{"compound": "PdSb5Ti10", "space_group": "C2", "method": "r2SCAN meta-GGA", "density of states within about 0.4 eV of the Fermi level [states/eV per atom]": 0.857}
{"compound": "Cr2FeSe4(010) surface", "space_group": "C2/m", "system": "film 9.0 angstroms in thickness", "method": "r2SCAN meta-GGA", "ionization energy [eV]": 5.0}
{"compound": "P3Ti4", "space_group": "I-43d", "system": "As substitutional on P (As_P), substitution level 1/12", "method": "HSE06 hybrid DFT", "substitution energy [eV]": 0.7}
{"compound": "SiTiZr(100) surface", "space_group": "P4/nmm", "system": "film 5.6 angstroms in thickness", "method": "r2SCAN meta-GGA", "density of states within about 0.2 eV of the Fermi level [states/eV per atom]": 1.279}
{"compound": "MoPt4", "space_group": "I4/mmm", "method": "PET-OMAD-S (machine-learned potential)", "formation energy [eV per atom]": -0.2}
{"compound": "STa2", "space_group": "P4/nmm", "method": "rev-vdW-DF2", "density of states within about 0.4 eV of the Fermi level [states/eV per atom]": 0.514}
{"compound": "In2MnS6Ti2", "space_group": "C2/m", "method": "DFT (PBEsol)", "density of states within about 0.4 eV of the Fermi level [states/eV per atom]": 0.529, "spin polarisation near the Fermi level [%]": 9.06, "largest spin moment on one atom [μB]": 3.258}
{"compound": "Br4KOOs", "system": "Na substitutional on K (Na_K) in a sheet, substitution level 1/4", "method": "DFT (PBEsol)", "remark": "doubtful", "density of states within about 0.4 eV of the Fermi level [states/eV per atom]": 0.698}